First-principles data

an α-In2Se3-type monolayer of In2Se3, at +1% biaxial strain, in a form that is polar, but stacked as AbBaC, on the polar form's lattice by GGA-PBEsol (remark: not checked against measurements) -> E − E_polar 7.52 meV per 5-atom cell
Ga2Se3 monolayer (α-In2Se3 prototype), in a form that is polar, but stacked as AbBaC, on its own relaxed lattice by r2SCAN+rVV10 (remark: not checked against measurements) -> E − E_polar 8.23 meV per 5-atom cell